Calculated properties

α-cristobalite SiO2(101) with 4.9 single silanols per nm², band of the bend of OH bonded to Hf and Si (mixed with the bend of OH bonded to Si; motion of the slab's own bonds; the higher in wavenumber of 2 such; 2 modes per cell) at the reacting site before the step Hf-O-H* + ZrCl4 → Hf-O-ZrCl3* + HCl (earlier: HfCl4 binds at O-H and loses Cl as HCl, then H2O replaces the grafted group's Cl with OH, releasing HCl (three times)), 1.6 nm² cell
functional: r2SCAN+rVV10
fraction of the band's vibrational character from the assigned motion: 40 %

dissociation of adsorbed CH₂C(CH)CH₂ into adsorbed CH₂C(C)CH₂ and H on Ru(101̄5)
functional: harmonic transition-state theory on r2SCAN+rVV10//rev-vdW-DF2
remark: the same calculation in rev-vdW-DF2 missed its lab check on barriers
common logarithm of the rate constant of the back reaction in s⁻¹ per site, at 300 °C and unit coverages: 5.5

diamond cubic silicon, Sn_Si-Cᵢ associate, charge +1, spin 1/2, about Cs symmetry, nucleus: Si with 4 Si at 2.33 to 2.36 Å, 3.39 Å from the atom with the most spin, mean of 2 alike
functional: r2SCAN on HSE06 geometries
remark: sensitive to the k-mesh; the isotropic part lacks core polarization
isotropic part of the ²⁹Si hyperfine tensor: -25.9 MHz
axial component b of the ²⁹Si hyperfine tensor (A∥ = a + 2b): -5.43 MHz

Ge diffusion along the Σ5 (310)[001] symmetric tilt grain boundary in fcc Au
functional: RPBE
remark: the same calculation in r2SCAN missed its lab check; may depend on the cell's width
diffusion activation energy along [001], including any defect formation: 0.51 eV
activation energy in the easiest direction minus the bulk value: -0.07 eV
Qgb,min − Q_bulk + E_seg: -0.53 eV

bare, unpassivated NiSi(010) (space group No. 62, Pnma setting, b shortest), F atom (in CH2F; bonded to C) of reacted CH2F2 (split into CH2F (on Si) and F (on Si)), adsorption density 0.89 nm⁻²
functional: r2SCAN+rVV10
remark: the thin slab distorts; the surface is metastable, as it has a lower form; other products may be lower
F–C bond length: 1.41 Å
Δz above the uppermost heavy atom of the adsorbate-free surface: 2.7 Å

adsorbate-free Cu (111) facet, I atom (bonded to 3 Cu of the surface) of reacted SiH2I2 (split into H2ISi (on Cu) and I (on Cu)), adsorption density 1.14 nm⁻²
functional: RPBE ΔSCF on r2SCAN+rVV10 geometries
remark: not checked against measurements; other products may be lower
I 3d5/2 BE shift (after adding the work function of the surface without adsorbates, reference: I attached to Si in SiH₂I₂ vapor): -2.52 eV

the reaction Rh(EtCp)(cod)* + O* → Rh(cod)* + cyclo[C(CH2CH3)(O)CHCHCHCH]* on Rh(111), cod: 1,5-cyclooctadiene
functional: optB88-vdW//rev-vdW-DF2
remark: this method puts whole depositions too far uphill
energy change of the surface reaction, each species adsorbed on its own: -1.08 eV

aqueous hydrolysis of the silicon–nitrogen bond by H2O in silicon nitride modeled as the Si(OH)₃-NH₂ cluster, model with 6 extra explicit waters, reacting associatively in pure water
functional: PBE0-D3(BJ)/SMD//B3LYP-D4
remark: this method missed its lab check; the change with temperature is unreliable; ωB97M-V's Si-N barriers are far below those from measured etch rates
decadic logarithm of the Eyring–Polanyi rate per bond in s⁻¹ at 80 °C in neat water: 5.4
decadic logarithm of the Eyring–Polanyi rate per bond in s⁻¹ at 160 °C in neat water: 4.9

TiN in Fm-3m, free-standing 0.85 nm thick (100) film, 4 atomic layers
functional: r2SCAN meta-GGA
relaxed d_1,2 (top layer = 1): 2.088 Å
relaxed d_2,3 (top layer = 1): 2.105 Å
relaxed d_3,4 (top layer = 1): 2.088 Å

gaseous BH(OMe)2, name: dimethoxyborane
functional: ωB97M-V//ωB97X-D3(BJ)
O 2p weight in the hole orbital created by vertical ionization: 77 %
H 1s weight in the hole orbital created by vertical ionization: 14 %
C 2p weight in the hole orbital created by vertical ionization: 7 %
root-mean-square orbital radius r_rms of the electron removed by vertical ionization: 1.8 Å

a shorted capacitor of wurtzite Al0.67Sc0.33N (0001) between Al(111) electrodes, 8 cation planes thick, ordered alloy with zigzag chains of the rarer cation, fcc Al strained to fit the film, abrupt single-domain model, with 2/3 N added for each outermost cation at its top interface, at the top electrode
functional: RPBE on r2SCAN+rVV10 geometries
remark: the same calculation in r2SCAN+rVV10 missed its lab check; an electrode reconstructed; includes any change in the interface's bonding
electron barrier change ΔΦn upon polarization switching (away from the electrode minus toward it): 0.00 eV

reaction MoI4(g) + 2 H2O(g) → Mo(s) + O2(g) + 4 HI(g)
functional: ωB97M(2) with measured sublimation enthalpies
remark: the same calculation in ωB97M-V missed its lab check
ΔH(298 K) of reaction: 5.29 eV

a-Ga-Zn-O (cation ratio Ga:Zn = 1:5), Zn atom (bonded to 4 O; 3.84 Å from the defect) at an O vacancy (charge +2; the missing O was bonded to 1 Ga and 2 Zn; nearest metals Zn at 2.0 Å, Ga at 2.0 Å, Zn at 2.5 Å, Zn at 3.2 Å and Ga at 3.2 Å)
functional: LAK on r2SCAN geometries
remark: such values missed their lab check; a learned potential made the glass
⁶⁷Zn quadrupolar coupling constant C_Q: -7.5 MHz

the gas-phase ligand exchange Nb(CH3O)5 + BH3 → NbH(CH3O)4 + BH2OCH3
functional: ωB97X-D3(BJ)
r_Nb–H (new bond in product 1): 1.77 Å
first-product Mayer bond order for the newly created Nb–H bond: 0.95
q_Hirshfeld(Nb) in product 1: 0.90 e
new B–O bond length in the second product: 1.34 Å
MBO of the newly formed B–O bond in product 2: 1.38
Hirshfeld charge of the boron atom in the second product: 0.19 e

3-hexyne adsorbed on bare θ-TaN(0001), ending in Ta, intact molecule, surface coverage 1.12 nm^-2
functional: r2SCAN+rVV10
remark: the surface is metastable, as it has a lower form
deformation energy of the surface: 0.21 eV
distortion energy of the adsorbate, E_dist,ads: 3.44 eV
interaction energy of adsorbate and substrate frozen in their adsorbed geometries: -9.54 eV
non-local van der Waals contribution to the adsorption energy: -0.67 eV

the gas-phase dissociative ionization e⁻ + InH2(NiPr2) → InH2⁺ + NiPr2 + 2 e⁻
functional: B2GP-PLYP-D3(BJ)//ωB97X-D3(BJ)
remark: not checked against measurements
thermochemical onset at 0 K: 9.42 eV